When Li2 O2 Pb1 (space group Pmn2₁) is calculated with r2SCAN, the density is 6.08 g/cm³, the energy above competing phases is 43 meV/atom and the cohesive energy is 3.98 eV/atom.

We ran r2SCAN+rVV10 on K1 O3 Te1 (space group R3) and found that its calculated band gap is 2.7 eV.

When Ge1 Y2 Zn1 (space group I4̄m2) is calculated with BEEF-vdW, the largest atomic moment is 0.13 μB, the magnetisation is 0.06 T and the size of the spin polarisation at Fermi level is 0.0 %.

When Au3 Zn1 (space group Pm3̄m) is calculated with r2SCAN, the energy of formation is -0.1 eV/atom.

When Cr1 Cs1 I3 (space group C2/c) is calculated with r2SCAN+rVV10, the net moment is 0.0 μB/atom.

When Cu1 Ga3 P2 Se2 (space group P4̄m2) is calculated with HSE06, the calculated band gap is 1.6 eV.

When Cl4 Sc1 Zr3 (space group R3̄m) (compare: mixture) is calculated with BEEF-vdW, the formation energy in BEEF-vdW is -1.424 eV per atom, the spread of the formation energy over BEEF-vdW's ensemble is 0.130 eV per atom, the spread of the energy above the mixture of its competing phases is 27 meV per atom and the share of the ensemble in which it lies below the mixture of its competing phases is 1 %.

We ran r2SCAN+U on Cl12 Cs4 Mn3 (space group Im3̄m) and found that its energy of formation is -1.8 eV/atom.

We ran PBE on Ag1 As1 Na2 (space group Cmcm) and found that its energy of formation is -0.4 eV/atom.

We ran r2SCAN+rVV10 on CeCI (space group C2/m) and found that its energy of formation is -1.0 eV/atom.

We ran the Bethe-Salpeter equation (on r2SCAN's bands) on monoclinic HfO2 (space group P21/c) and found that its binding energy of the lowest singlet exciton by the Bethe-Salpeter equation is 0.596 eV, its height of the first bright exciton above the lowest singlet is 0.000 meV, its separation of the lowest singlet from the first that isn't dark is 0.000 meV, its total oscillator strength of the first bright exciton is 1.02 per nm³, its best-polarised oscillator strength of the first bright exciton is 3.1 per nm³ and its height of the lowest singlet exciton above the lowest triplet is 46.5 meV.

We ran G0W0 with spin-orbit coupling on Be3 F9 K1 Mg1 (space group R3) and found that its calculated band gap is 12.8 eV.